Calculated properties

MgAl2S4 (space group R-3m), isolated sheet, 1 layer thick | PBE+D3(BJ) | avg. NN distance rNN 2.260 Å | thickness t measured between outermost atomic centres 9.017 Å | a-axis length 3.667 Å
Na4TlCl4Br (space group R-3m), (11-20)-oriented surface, slab thickness = 4.1 Å | DFT (PBEsol) | avg. NN distance rNN 2.679 Å | film thickness (nucleus to nucleus) 2.372 Å | closest atom–atom distance 2.641 Å
MnPSe3 (space group C2/m), isolated sheet, 2 layers thick | rev-vdW-DF2 | avg. NN distance rNN 2.322 Å | thickness t measured between outermost atomic centres 10.02 Å | average interlayer distance d 6.648 Å
Ti4CN3 (space group R-3m), (11-20)-oriented surface, slab thickness = 6.0 Å | DFT (PBE) | avg. NN distance rNN 2.013 Å | film thickness (nucleus to nucleus) 4.604 Å | closest atom–atom distance 1.981 Å
α-AlF3 (space group R-3c), (10-10)-oriented surface, slab thickness = 4.3 Å | DFT (PBEsol) | avg. NN distance rNN 1.758 Å | film thickness (nucleus to nucleus) 4.743 Å | closest atom–atom distance 1.655 Å
PbGeSi6C6Sn2 (space group Pm), isolated sheet, 2 layers thick | rVV10 | avg. NN distance rNN 2.027 Å | thickness t measured between outermost atomic centres 26.07 Å | average interlayer distance d 14.69 Å
rhombohedral LaCuO3, (11-20)-oriented surface, slab thickness = 8.2 Å | DFT (PBEsol) | avg. NN distance rNN 1.972 Å | film thickness (nucleus to nucleus) 7.568 Å | closest atom–atom distance 1.834 Å
GeCr2SiTe6 (space group R3), isolated sheet, 2 layers thick | PBE+D3(BJ) | avg. NN distance rNN 2.555 Å | thickness t measured between outermost atomic centres 10.13 Å | average interlayer distance d 6.690 Å
HfZrO4 (space group Pmmn), (010)-oriented surface, slab thickness = 7.2 Å | DFT (PBE) | avg. NN distance rNN 2.020 Å | film thickness (nucleus to nucleus) 5.702 Å | closest atom–atom distance 1.993 Å
Pt2GeSi (space group P21/m), (010)-oriented surface, slab thickness = 5.5 Å | DFT (PBEsol) | avg. NN distance rNN 2.403 Å | film thickness (nucleus to nucleus) 3.838 Å | closest atom–atom distance 2.354 Å
CoNiCu (space group P3m1), (11-20) surface, 3.8 Å film | DFT (PBE) | avg. NN distance rNN 2.371 Å | film thickness (nucleus to nucleus) 2.503 Å | closest atom–atom distance 2.196 Å
TiTaSi2 (space group R-3m), (11-20)-oriented surface, slab thickness = 5.4 Å | DFT (PBE) | avg. NN distance rNN 2.505 Å | film thickness (nucleus to nucleus) 4.006 Å | closest atom–atom distance 2.408 Å
Sn2SSe (space group Amm2), sheet, 4 layers | rev-vdW-DF2 | avg. NN distance rNN 2.664 Å | thickness t measured between outermost atomic centres 20.27 Å | average interlayer distance d 5.808 Å
ilmenite-type ZnSnO3 (space group R-3), (0001) surface, 4.7 Å film | DFT (PBEsol) | avg. NN distance rNN 1.928 Å | film thickness (nucleus to nucleus) 2.792 Å | closest atom–atom distance 1.893 Å
Hf2ZrC3 (space group Immm), (001) surface, 14.7 Å film | DFT (PBEsol) | avg. NN distance rNN 2.263 Å | film thickness (nucleus to nucleus) 13.02 Å | closest atom–atom distance 2.171 Å
InBP2 (space group P3m1), (11-20)-oriented surface, slab thickness = 3.7 Å | DFT (PBE) | avg. NN distance rNN 2.041 Å | film thickness (nucleus to nucleus) 2.650 Å | closest atom–atom distance 1.879 Å
Ru2Al3, (001)-oriented slab, ≈7 Å thick, Al → Ni substitution at the outermost Al sites | DFT (PBE) | avg. NN distance rNN 2.527 Å | thickness t measured between outermost atomic centres 5.280 Å | nearest-neighbour separation between a substitutional atom and the host film 2.503 Å
O3-NaCoO2, (11-20)-oriented surface, slab thickness = 7.3 Å | DFT (PBE) | avg. NN distance rNN 2.000 Å | film thickness (nucleus to nucleus) 6.521 Å | closest atom–atom distance 1.849 Å
BeZnSTe (space group R3m), (11-20)-oriented surface, slab thickness = 5.9 Å | DFT (PBE) | avg. NN distance rNN 2.243 Å | film thickness (nucleus to nucleus) 4.719 Å | closest atom–atom distance 2.075 Å
TiIrSi2 (space group P21/m), (010)-oriented surface, slab thickness = 6.0 Å | DFT (PBEsol) | avg. NN distance rNN 2.408 Å | film thickness (nucleus to nucleus) 4.332 Å | closest atom–atom distance 2.264 Å
PtCuAl4 (space group R-3m), (11-20)-oriented surface, slab thickness = 4.1 Å | DFT (PBEsol) | avg. NN distance rNN 2.459 Å | film thickness (nucleus to nucleus) 2.084 Å | closest atom–atom distance 2.444 Å
Fe2CoNi (space group Imm2), (100) surface, 6.2 Å film | DFT (PBE) | avg. NN distance rNN 2.421 Å | film thickness (nucleus to nucleus) 4.889 Å | closest atom–atom distance 2.354 Å
BiSbSe3 (space group R3m), isolated sheet, 2 layers thick | PBE+D3(BJ) | avg. NN distance rNN 2.862 Å | thickness t measured between outermost atomic centres 16.42 Å | average interlayer distance d 9.475 Å
YVO4 (space group I41/amd), (110)-oriented surface, slab thickness = 5.0 Å | DFT (PBEsol) | avg. NN distance rNN 1.797 Å | film thickness (nucleus to nucleus) 4.494 Å | closest atom–atom distance 1.689 Å
InAuNiSn (space group P3m1), (11-20)-oriented surface, slab thickness = 8.3 Å | DFT (PBEsol) | avg. NN distance rNN 2.559 Å | film thickness (nucleus to nucleus) 6.259 Å | closest atom–atom distance 2.503 Å
MoGeSi (space group P21/m), (010)-oriented surface, slab thickness = 6.8 Å | DFT (PBE) | avg. NN distance rNN 2.515 Å | film thickness (nucleus to nucleus) 5.511 Å | closest atom–atom distance 2.433 Å
YAlGe (space group Cmcm), (010)-oriented surface, slab thickness = 10.3 Å | DFT (PBEsol) | avg. NN distance rNN 2.807 Å | film thickness (nucleus to nucleus) 8.614 Å | closest atom–atom distance 2.753 Å
SrMg2 Laves phase, (10-10)-oriented surface, slab thickness = 5.6 Å | DFT (PBEsol) | avg. NN distance rNN 3.250 Å | film thickness (nucleus to nucleus) 3.849 Å | closest atom–atom distance 3.052 Å
MgZnSe2 (space group P4/mmm), (110)-oriented surface, slab thickness = 8.2 Å | DFT (PBE) | avg. NN distance rNN 2.647 Å | film thickness (nucleus to nucleus) 5.702 Å | closest atom–atom distance 2.545 Å
Sn, (100)-oriented slab, ≈12 Å thick, Sn → Sb substitution at the outermost Sn sites | DFT (PBE) | avg. NN distance rNN 2.960 Å | thickness t measured between outermost atomic centres 8.533 Å | nearest-neighbour separation between a substitutional atom and the host film 2.960 Å
Pb4S2SeTe (space group R3m), (11-20)-oriented surface, slab thickness = 4.4 Å | DFT (PBE) | avg. NN distance rNN 2.804 Å | film thickness (nucleus to nucleus) 2.514 Å | closest atom–atom distance 2.726 Å
Hf2VRh (space group P4/mmm), (110)-oriented surface, slab thickness = 9.1 Å | DFT (PBEsol) | avg. NN distance rNN 2.644 Å | film thickness (nucleus to nucleus) 6.984 Å | closest atom–atom distance 2.553 Å